ZnBe2Se3 in Cc, #9 was studied in G0W0 with the Wannier-Mott model (from r²SCAN) (remark: with the binding by the Wannier-Mott model), where its energy of the lowest direct exciton by G0W0 and the Bethe-Salpeter equation equals 4.30 eV.
The (11-23) surface of ferroelectric LiNbO3 in R3c was studied in r²SCAN+rVV10, where its surface energy equals 1.4 J/m2.
Within DFT-r2SCAN, Sr6YAl(BO3)6 in R-3, #148 is found to have a density of 4.25 g/cm³, an energy above competing phases of -20 meV/atom and a cohesive energy of 6.49 eV/atom.
ScTiSn in P4/nmm, #129 was studied in DFT-r2SCAN, where its density equals 5.41 g/cm³, its energy above competing phases equals -7 meV/atom, its cohesive energy equals 4.58 eV/atom and its states at Fermi level equals 0.63 per eV per atom.
La4Ga6O15 in Ima2, #46 was studied in DFT-HSE06, where its calculated band gap equals 4.7 eV.
Within DFT-r2SCAN, chalcopyrite AgAlSe2 is found to have an electronic permittivity by r2SCAN of 6.11.
Within DFT-HSE06, SrSnGeO5 in P-1 is found to have a calculated least direct gap of 4.52 eV and a calculated band gap with spin-orbit coupling of 4.42 eV.
Within DFT-r2SCAN, ThZn11 in I41/amd (remark: another defect is cheaper) is found to have an energy of the cheapest swap of two unlike atoms of 3.66 eV.